DFT results

Si₃N₄/Al₀.₂₅Ga₀.₇₅N structure with polar interfaces, N atom (bonded to 1 Si at 1.84 Å, 1 Al at 1.91 Å and 2 Ga at 1.98 to 2.06 Å; 5.1 Å from the defect's centre; 0.7 Å into the Al0.25Ga0.75N from the interface at the N face (000-1) of Al0.25Ga0.75N) at an N vacancy (charge +2; spin moment 1 μB; 1.8 Å into the amorphous Si3N4 from the interface at the N face (000-1) of Al0.25Ga0.75N) in a stack by PBEsol ΔSCF on HSE06 geometries (remark: atoms' shifts narrowly missed their lab check; one small model of the interface) -> final-state (screening) part of the N 1s shift (relative to the same atom without the defect) -0.04 eV